- a shorted capacitor of polar (Pca21) Hf0.5Zr0.5O2 (001) between Ti-ended TiN(111) electrodes, 8 cation planes thick, ordered alloy, rock-salt TiN strained to fit the film, abrupt single-domain model, polarization counted from cubic fluorite, with 1/2 O removed for each outermost cation at its top interface: r2SCAN+rVV10 (remark: not checked against measurements; such voltages were far off in lab checks, mostly with the wrong sign) built-in voltage (top electron barrier minus bottom, at zero displacement field) 0.17 V
- short-circuited TiN(111)/Al₀.₆₇Sc₀.₃₃N(0001)/TiN(111) capacitor with a wurtzite film and Ti-terminated electrodes, 8 cation planes thick, ordered alloy with zigzag chains of the rarer cation, rock-salt TiN strained to fit the film, abrupt single-domain model, with 2/3 N added for each outermost cation at its top interface: LDA on r2SCAN+rVV10 geometries (remark: not checked against measurements; the electrode is strained by up to 5.6%; an electrode reconstructed; such voltages were far off in lab checks, mostly with the wrong sign) built-in voltage (top electron barrier minus bottom, at zero displacement field) 0.61 V